Calculated properties

formula	symmetry	system	theory	result
hexagonal MgSc7	P-6m2, #187	+1.2% biaxial strain in the (0001) plane	DFT-LDA	theoretical band gap 0.00 eV
tetragonal CuSn3O4	P4mm, #99	-1.6% biaxial strain in the (001) plane	PBE+D3(BJ)	DOS near EF (about ±0.2 eV) 0.207 states/eV per atom; strain-induced change in total energy 5.436 meV atom⁻¹; ⟨σ∥⟩ (tension positive) -3.280 GPa